reaction Ir(MeCp)(cod)* → Ir(cyclo[C(CH2)CHCHCHCH])(cod)* + H* on Ir(211) precovered with 7.7 CO per nm², 1.82 nm² cell, cod: 1,5-cyclooctadiene by optB88-vdW//rev-vdW-DF2 (remark: the same calculation in rev-vdW-DF2 missed its lab check on clean surfaces' barriers) -> energy barrier for the surface reaction from the adsorbed initial state 0.51 eV